First-principles data

Q: What does r2SCAN give for tetragonal Ni10 Si2 Tb1 (No. 129)?
A: The intraband plasma frequency is 2.78 eV, the rms band velocity at the Fermi level is 2.06 ×10⁵ m/s, the ρλ is 15.7 ×10⁻¹⁶ Ω m², the minimum unscreened plasma frequency is 2.56 eV, the largest principal value of ωp is 2.89 eV and the ρλ product along the best axis is 14.6 ×10⁻¹⁶ Ω m².

Q: What does r2SCAN give for tetragonal AlTaO4 (aluminium tantalate) (No. 88)?
A: The number of 3p electrons per aluminum atom in filled states is 0.6, the occupied Al 3p band centre relative to the VBM is -3.97 eV, the number of 5d electrons per tantalum atom in filled states is 2.2, the occupied Ta 5d band centre relative to the VBM is -4.01 eV, the number of 2p electrons per oxygen atom in filled states is 5.0 and the occupied O 2p band centre relative to the VBM is -2.74 eV.

Task: estimate the r2SCAN+U result for monoclinic Cr1 F7 La1 (No. 14).
Answer: number of 5d electrons per lanthanum atom in filled states 0.8, occupied La 5d band centre relative to the VBM -3.29 eV, number of 4f electrons per lanthanum atom in filled states 0.2, occupied La 4f band centre relative to the VBM -2.49 eV, number of 3d electrons per chromium atom in filled states 3.6 and occupied Cr 3d band centre relative to the VBM -3.28 eV

Q: What does r2SCAN+rVV10 give for CsNaPdSb2 (Cmcm)?
A: The energy separation between the two highest valence bands is 0.00 eV.

Q: What does r2SCAN+rVV10 give for Cs2Rb3Cl5 (C2/m)?
A: The volume per atom is 38 Å3/atom.

Task: estimate the r2SCAN+rVV10 result for trigonal Bi1 Br6 Li1 Mg1 (No. 163).
Answer: average Bader charge of Li 0.92 e, average Bader charge of Bi 1.54 e, average Bader charge of Mg 1.71 e and average Bader charge of Br -0.70 e

Q: What does r2SCAN give for hexagonal Cu2 Zn3 Zr1 (No. 194)?
A: The average Bader volume per Zr atom is 14.5 Å^3, the average Bader volume per Cu atom is 15.2 Å^3 and the average Bader volume per Zn atom is 14.3 Å^3.

Task: estimate the r2SCAN result for EuIrP (P213) (remark: metallic, and in good metals electrons carry most of the heat).
Answer: ratio of bulk modulus to shear modulus 3.67, longitudinal elastic wave velocity (vl) 3.95 km s⁻¹, transverse acoustic velocity 1.77 km s⁻¹, mean acoustic wave velocity 1.99 km s⁻¹, θ_Debye 217 K and minimum lattice thermal conductivity κ_min 0.56 W/mK

Q: What does r2SCAN give for BaZn2Ge2 (I4/mmm)?
A: The C_abs/V of a small sphere in water (400–700 nm) is 19 μm²/μm³ and the C_abs/V of a small sphere in water (700–1350 nm) is 4.6 μm²/μm³.

Q: What does r2SCAN give for RhPt3In (Cmcm)?
A: The volume per atom is 16 Å3/atom.

Q: What does r2SCAN give for orthorhombic Pt1 Si2 Sr1 (No. 63)?
A: The shear modulus G is 48.0 GPa, the Young's modulus of elasticity is 124 GPa, the lateral contraction ratio ν is 0.29, the ρ_calc is 7.03 g/cm^3, the inverse volume compressibility is 98.0 GPa and the universal elastic anisotropy index is 0.23.

Q: What does r2SCAN+rVV10 give for monoclinic Ba2 H1 P1 (No. 14)?
A: The elastic stiffness C11 is 45.8 GPa, the elastic stiffness C12 is 29.4 GPa, the elastic stiffness C13 is 16.2 GPa, the elastic stiffness C22 is 73.4 GPa, the elastic stiffness C23 is 22.0 GPa and the elastic stiffness C33 is 52.8 GPa.

Q: What does r2SCAN give for SrTcO3 (Pm-3m)?
A: The bulk elastic modulus is 191 GPa.

Task: estimate the r2SCAN result for K4Mg2PbSn (Amm2).
Answer: electron effective mass along a 0.13 m₀, electron m* (∥ b) 0.24 m₀ and conduction-band effective mass along c 0.70 m₀

Q: What does r2SCAN+U give for monoclinic Mn2 O5 V1 (No. 15)?
A: The asymptotic Curie temperature is -0.52 K.

Q: What does r2SCAN+rVV10 give for rhombohedral Br8 Ge1 In3 Tl3 (No. 166)?
A: The number of 4s electrons per germanium atom in filled states is 2.0, the occupied Ge 4s band centre relative to the VBM is -6.71 eV, the number of 4p electrons per germanium atom in filled states is 1.6, the number of 4p electrons per bromine atom in filled states is 5.3 and the occupied Br 4p band centre relative to the VBM is -2.66 eV.

Task: estimate the r2SCAN result for orthorhombic Ge1 Mg1 N4 Sr3 (No. 52).
Answer: elastic stiffness C44 27.6 GPa, elastic stiffness C55 42.4 GPa and elastic stiffness C66 41.3 GPa

Task: estimate the r2SCAN result for Ti2Mn2Fe2GeSi (P-4m2).
Answer: electric field gradient Vzz at Ge 0.20 ×10²¹ V/m², EFG asymmetry (Ge) 0.00, absolute value of the nuclear quadrupole coupling constant of germanium 0.956 MHz, highest Ge NQR frequency 0.159 MHz, electric field gradient Vzz at Si 0.15 ×10²¹ V/m² and EFG asymmetry (Si) 0.00

Task: estimate the r2SCAN+rVV10 result for Ba3Zn2Bi4 (C2/m).
Answer: bulk elastic modulus 33 GPa

Q: What does r2SCAN give for CaMn2C2 (Fddd)?
A: The ħω_p (intraband, unscreened) is 2.14 eV, the minimum unscreened plasma energy over polarizations is 2.06 eV, the lowest plasmon excitation energy is 13.31 eV, the αs (opaque sample) is 55 %, the fraction of daylight transmitted by a 10-nm-thick film is 36 % and the hyperbolic window width is 0.00 eV.

Q: What does r2SCAN give for Heusler LiNi2Ge?
A: The average Bader charge of Li is 0.83 e, the average Bader charge of Ni is -0.31 e and the average Bader charge of Ge is -0.20 e.

Q: What does r2SCAN+U+rVV10 give for hexagonal Cl9 Cs3 V2 (No. 194)?
A: The number of 5p electrons per cesium atom in filled states is 6.0, the occupied Cs 5p band centre relative to the VBM is -6.77 eV, the number of 3d electrons per vanadium atom in filled states is 3.4, the occupied V 3d band centre relative to the VBM is -1.92 eV, the number of 3p electrons per chlorine atom in filled states is 5.5 and the occupied Cl 3p band centre relative to the VBM is -2.41 eV.

Task: estimate the r2SCAN result for hexagonal MoN (molybdenum mononitride) (No. 194).
Answer: number of 4d electrons per molybdenum atom in filled states 4.5, EF-referenced center of mass of the occupied Mo 4d partial DOS -4.37 eV, number of 2p electrons per nitrogen atom in filled states 4.0 and EF-referenced center of mass of the occupied N 2p partial DOS -6.45 eV

Task: estimate the r2SCAN result for orthorhombic Al2 Ga1 La1 (No. 38).
Answer: bulk elastic modulus 67 GPa

Q: What does r2SCAN give for orthorhombic La1 Ni1 Pd1 Y1 (No. 38)?
A: The ħω_p (intraband, unscreened) is 4.12 eV, the minimum unscreened plasma energy over polarizations is 3.25 eV, the lowest plasmon excitation energy is 11.35 eV, the plasmonic quality factor −ε1/ε2 at 633 nm is 0.04, the αs (opaque sample) is 44 % and the fraction of daylight transmitted by a 10-nm-thick film is 28 %.

Q: What does HSE06 give for AgHg2I (R3m)?
A: The calculated bandgap is 0.6 eV.

Task: estimate the r2SCAN result for Sc6P3Se2S (C2/m).
Answer: shear modulus G 66.6 GPa, Young's modulus of elasticity 162 GPa, lateral contraction ratio ν 0.22, ρ_calc 3.99 g/cm^3, inverse volume compressibility 96.2 GPa and universal elastic anisotropy index 0.35

Q: What does r2SCAN + SOC give for monoclinic O19 Rb2 Si8 Zn2 (No. 5)?
A: The energy separation of the spin-split valence bands is 4 meV and the conduction-band spin splitting is 0.00 meV.

Q: What does r2SCAN + SOC give for Hg4CdS5 (P3m1)?
A: The bandgap (r2SCAN, SOC included) is 0.06 eV.

Task: estimate the r2SCAN result for trigonal Ac4 F2 O2 S3 (No. 164).
Answer: ab-plane hole mass 2.0 m₀ and hole eff. mass (c direction) 3.9 m₀

Q: What does r2SCAN give for monoclinic Al2 Sc2 Zn1 (No. 12)?
A: The intraband plasma frequency is 2.32 eV, the rms band velocity at the Fermi level is 2.54 ×10⁵ m/s, the ρλ is 26.0 ×10⁻¹⁶ Ω m², the minimum unscreened plasma frequency is 2.11 eV, the largest principal value of ωp is 2.57 eV and the ρλ product along the best axis is 22.2 ×10⁻¹⁶ Ω m².

Task: estimate the r2SCAN result for tetragonal C1 Ga2 Ru2 Sr1 (No. 123).
Answer: intraband plasma frequency 3.31 eV, rms band velocity at the Fermi level 5.44 ×10⁵ m/s, ρλ 25.6 ×10⁻¹⁶ Ω m², minimum unscreened plasma frequency 3.17 eV, largest principal value of ωp 3.37 eV and ρλ product along the best axis 23.2 ×10⁻¹⁶ Ω m²